First-principles data

Within RPBE//rev-vdW-DF2, the surface reaction CCHCHCHC_ads → CCHCHCC_ads + H_ads on Al3Sc(111), Al/Sc termination (remark: not checked against measurements) is found to have a reaction energy E_rxn, non-interacting separate adsorbates of 0.50 eV.
The reaction AlMe3 → C3H8Al* + H* (by C-H scission; AlMe3 = trimethylaluminium) on Cu2O(100) model of the Cu native oxide, with 5.6 bridging OH sites per nm² (1.43 nm² of surface per supercell) was studied in HSE06-D3(BJ)//r²SCAN+rVV10 (remark: not checked against measurements), where its reaction energy before product desorption, relative to the separated reactants equals -0.83 eV.
Within optB88-vdW//r²SCAN+rVV10, the reaction SiMe3(OMe) → C4H11OSi* + H* (by C-H scission; SiMe3(OMe) = methoxytrimethylsilane) on bare Ru(0001) (1.01 nm² cell) (remark: not checked against measurements) is found to have a reaction energy from the separated reactants to the adsorbed products, with the surface annealed of -1.36 eV.
The reaction Si-O + NH3 → Si-NH2 + H-O of one molecule with one Si-O bond in amorphous Si4O5N2 (at one 1.67 Å bond picked for a low transition state and for a low product, with the attacked Si bonded to 3 O and 1 N, and the leaving O to 2 Si at an angle of 91° to the bond) was studied in r²SCAN+rVV10 (remark: this method missed its lab check on reaction energies; a learned potential made the glass; other bonds change too), where its energy of reaction from the separated gas molecule and glass, negative when energetically favored equals -0.66 eV.
the reaction Rh(CH2CHCH2)(CO)2* + O* → Rh(CH2CHCH2)(CO)* + CO2* on Rh(211) was studied in RPBE//rev-vdW-DF2 (remark: this method puts whole depositions too far uphill), where its reaction energy E_rxn, non-interacting separate adsorbates equals 0.57 eV.
Within rev-vdW-DF2//r²SCAN+rVV10, the reaction W(CO)6 → W(CO)5* + CO* on bare W(110) (1.13 nm² cell) (remark: not checked against measurements; other bonds change too) is found to have a reaction energy from the separated reactants to the adsorbed products, with the surface annealed of -5.34 eV.
Within rev-vdW-DF2//r²SCAN+rVV10, the etch step (*Si)2GeCl2 → the surface without it + GeCl2(g) (GeCl2 leaving; once the site has reacted with 1 Cl2; Ge in place of the reacting Si atom) on Si(100) 2×1 with both atoms of every dimer bearing one Cl (periodic surface cell, 1.18 nm² in area) (remark: not checked against measurements; includes the strain of a crowded layer) is found to have a ΔE to the adsorbed final state, prior to desorption of 0.07 eV.
The reaction [C2H3O2]* + Hf(NMe2)4 → NMe2* + [C2H3O2]Hf(NMe2)3* (Hf(NMe2)4 = tetrakis(dimethylamido)hafnium) at a full inhibitor layer of acetic acid (bound by AcOH + OH* → C2H3O2* + H2O; 4.1 per nm²) on amorphous MoO3 with 4.1 OH/nm² (model of the native oxide on Mo) (1.46 nm² of surface per supercell) was studied in r²SCAN+rVV10 (remark: not checked against measurements; a structure isn't fully relaxed; one patch of a glass that a learned potential made; the reference layer relaxed to a lower form), where its reaction energy before product desorption, relative to the separated reactants equals -1.36 eV.
The reaction [C4H10O3Si]H* + HfCp(NMe2)3 → [C4H10O3Si]Hf(C5H5)(NMe2)2* + HNMe2 (HfCp(NMe2)3 = (cyclopentadienyl)tris(dimethylamido)hafnium) at a full inhibitor layer of butyltrihydroxysilane (bound by Si(nBu)(OH)3 + OH* → SiC4H11O3* + H2O; 4.2 per nm²), less one molecule per cell, on a-HfO2 with a surface OH coverage of 6.7 per nm² (1.19 nm² of surface per supercell) was studied in HSE06-D3(BJ)//r²SCAN+rVV10 (remark: not checked against measurements; one patch of a glass that a learned potential made; the reference layer relaxed to a lower form; the separated products may be too high), where its reaction energy to the fully separated products, referenced to the separated reactants equals -1.44 eV.
the elementary step SiH3N(CH3)2* + * → SiH2N(CH3)2* + H* on Mo(110) was studied in optB88-vdW//rev-vdW-DF2 (remark: not checked against measurements), where its reaction energy E_rxn, non-interacting separate adsorbates equals -0.31 eV.
The reaction BuNH2 → C4H10N* + H* (by C-H scission; BuNH2 = butylamine) on bare Cu(111) (0.88 nm² cell) was studied in RPBE//r²SCAN+rVV10 (remark: not checked against measurements; the product is barely a minimum), where its reaction energy before product desorption, relative to the separated reactants equals 1.29 eV.
Within r²SCAN on r²SCAN+rVV10 geometries, the reaction Si-N + HCl → Si-Cl + H-N of one molecule with one Si-N bond in Si3N4 (amorphous) (at one 1.66 Å bond selected for low product energy, attacked Si coordinated by 4 N, leaving N by 3 Si, Si–N–Si angles of 113° and 121° to the breaking bond) (remark: the same calculation in r2SCAN+rVV10 missed its lab check on reaction energies; a learned potential made the glass; other bonds change too; the molecule splits at another bond first; the attacked bond doesn't fully break) is found to have an energy of reaction from the separated gas molecule and glass, negative when energetically favored of 0.27 eV.
Within RPBE//r²SCAN+rVV10, the reaction pyridine → C5H4N* + H* (by C-H scission) on bare Pt(111) (1.07 nm² cell) (remark: not checked against measurements; its electronic state is in doubt) is found to have a reaction energy before product desorption, relative to the separated reactants of -0.49 eV.
the reaction Pt(CH3)3(Cp)* → Pt(CH3)3* + (Cp)* on Si-terminated PtSi(011) (axes b < a < c) was studied in optB88-vdW//rev-vdW-DF2 (remark: this method puts whole depositions too far uphill), where its reaction energy E_rxn, non-interacting separate adsorbates equals -1.86 eV.
The reaction Si-F + HBr → Si-Br + HF of one molecule with one Si-F bond in fluorosilicate glass (SiOF) with 7% F (modelled as Si36F8O68) (at one 1.58 Å bond picked as typical, with the attacked Si bonded to F at 1.58, O at 1.60, O at 1.60 and O at 1.63 Å, and the leaving F to 1 Si) was studied in r²SCAN+rVV10 (remark: this method missed its lab check on reaction energies; the glass is a bond-switching model), where its reaction energy (relative to the gas-phase molecule and pristine glass, by-product in the gas phase, negative if exothermic) equals 0.75 eV.
The reaction Si-Si + H2O → Si-OH + H-Si of one molecule with one Si-Si bond in SiOₓ (amorphous, x = 1.75, cell formula Si40O70) (at one 2.32 Å bond picked for a low transition state and as typical, with the attacked Si bonded to 3 O and 1 Si, and the leaving Si to 3 O and 1 Si at angles of 103°, 111° and 119° to the bond) was studied in rev-vdW-DF2 on r²SCAN+rVV10 geometries (remark: the same calculation in r2SCAN+rVV10 missed its lab check on reaction energies; the glass is a bond-switching model; other bonds change too), where its energy of reaction from the separated gas molecule and glass, negative when energetically favored equals -0.26 eV.
the reaction SiBrCl2* → SiCl2* + Br* on Si-terminated Mo5Si3(110) was studied in r²SCAN+rVV10//rev-vdW-DF2 (remark: not checked against measurements), where its reaction energy E_rxn, non-interacting separate adsorbates equals -1.03 eV.
The reaction O-H* + MoO2Br2 → O-MoO2Br* + HBr at a full inhibitor layer of bis(dimethylamino)dimethylsilane (bound by SiMe2(NMe2)2 + H* → SiC4H12N* + C2H7N; 2.1 per nm²), less one molecule per cell, on a-SiO2 with a surface OH coverage of 4.1 per nm² (1.45 nm² of surface per supercell) was studied in rev-vdW-DF2//r²SCAN+rVV10 (remark: not checked against measurements; one patch of a glass that a learned potential made; the reference layer relaxed to a lower form; the slab has a lower form), where its reaction energy before product desorption, relative to the separated reactants equals -0.05 eV and its reaction energy to the fully separated products, referenced to the separated reactants equals 0.00 eV.
the reaction SiH2I* → SiHI* + H* on Mo/Si-terminated tetragonal MoSi2(110) was studied in RPBE//rev-vdW-DF2 (remark: not checked against measurements), where its reaction energy E_rxn, non-interacting separate adsorbates equals 0.29 eV.
the Langmuir–Hinshelwood step HCl(a) + O(a) → OH(a) + Cl(a) on the Ni-terminated (100) face of delta-phase Ni2Si (cell edges ordered b < a < c) was studied in r²SCAN+rVV10//rev-vdW-DF2 (remark: not checked against measurements), where its reaction energy E_rxn, non-interacting separate adsorbates equals -1.26 eV.
Within rev-vdW-DF2, the elementary step CH3N(CH2)NH2* + * → CH2N(CH2)NH2* + H* on Ir(111) (remark: not checked against measurements) is found to have a reaction energy E_rxn, non-interacting separate adsorbates of -0.21 eV.
Within r²SCAN+rVV10//rev-vdW-DF2, Si3H8* ⟶ SiH3SiHSiH3* + H* at the Si-terminated (011) facet of IrSi (lattice constants b < a < c) (remark: not checked against measurements; an adsorbate has partly split) is found to have a reaction energy E_rxn, non-interacting separate adsorbates of -2.49 eV.
Within optB88-vdW//rev-vdW-DF2, the surface reaction CH3CN_ads → CH3C_ads + N_ads on NiAl(110), Al/Ni termination (remark: not checked against measurements) is found to have a reaction energy E_rxn, non-interacting separate adsorbates of 0.18 eV.
the reaction CH2NH2* → CH2* + NH2* on Al/Ir-terminated IrAl(110) was studied in r²SCAN+rVV10//rev-vdW-DF2 (remark: not checked against measurements), where its reaction energy E_rxn, non-interacting separate adsorbates equals 0.01 eV.
SiF2I(ads) → SiF2(ads) + I(ads) on Si-terminated tetragonal WSi2(112) was studied in optB88-vdW//rev-vdW-DF2 (remark: not checked against measurements), where its reaction energy E_rxn, non-interacting separate adsorbates equals -0.32 eV.
Within rev-vdW-DF2, the surface reaction Hf(NH)Br2_ads → Hf(NH)Br_ads + Br_ads on HfN(100), Hf/N termination (remark: this method puts whole depositions too far uphill; the program warned about an electronic state) is found to have a reaction energy E_rxn, non-interacting separate adsorbates of 0.00 eV.
The reaction O-H* + InMe2(dmp) → O-InMe(dmp)* + CH4 (first ligand exchange; dmp = 3-dimethylaminopropyl) on hydroxyl-covered β-Ga2O3(010) surface bearing 5.8 terminal and 5.8 bridging OH groups nm⁻² (slab model with a 1.37 nm² lateral cell) was studied in HSE06-D3(BJ)//r²SCAN+rVV10 (remark: not checked against measurements; other bonds change too), where its reaction energy with both reactants and products at infinite separation equals -1.63 eV, its reaction energy to the adsorbed product state, referenced to the separated reactants, before desorption equals -1.85 eV and its desorption energy of the gaseous product equals 0.22 eV.
Within rev-vdW-DF2, the reaction Ni(CH2CHCH2)(Cp)* → Ni(CH2CHCH)(Cp)* + H* on Si-terminated NiSi2(111) (remark: this method puts whole depositions too far uphill) is found to have a reaction energy E_rxn, non-interacting separate adsorbates of -0.43 eV.
Within RPBE//rev-vdW-DF2, the reaction Al(CH3CH(CH2)CH3)3Cl* + Cu* → Al(CH3CH(CH2)CH3)2Cl* + Cu(CH3CH(CH2)CH3)* on Al-terminated θ-CuAl2(001) (remark: this method puts whole depositions too far uphill; the surface itself rearranges) is found to have a reaction energy E_rxn, non-interacting separate adsorbates of -0.51 eV.
NH3* + I* → NH2* + HI* on the Mo/N-terminated β-Mo2N(001) surface was studied in RPBE//rev-vdW-DF2 (remark: not checked against measurements; the program warned about an electronic state), where its reaction energy E_rxn, non-interacting separate adsorbates equals 2.11 eV.
Within rev-vdW-DF2, AlBr* + H* → Al* + HBr* on the Al-terminated Al3Ta(110) surface (remark: this method puts whole depositions too far uphill; the surface itself rearranges) is found to have a reaction energy E_rxn, non-interacting separate adsorbates of 1.06 eV.
Co(CH2CHCH2)(CO)3* → Co(CH2CHCH2)(CO)2* + CO* on Si-terminated CoSi2(111) was studied in rev-vdW-DF2 (remark: this method puts whole depositions too far uphill; an adsorbed state has a lower form, perhaps behind a barrier), where its reaction energy E_rxn, non-interacting separate adsorbates equals -1.67 eV.